Q: What does r²SCAN give for Ta3GaC [Cmcm]?
A: The D_calc is 14.23 g/cc, the formation energy with respect to competing phases is 4 meV per atom, the atomisation energy per atom is 7.42 eV per atom and the Fermi-level density of states is 0.38 per eV per atom.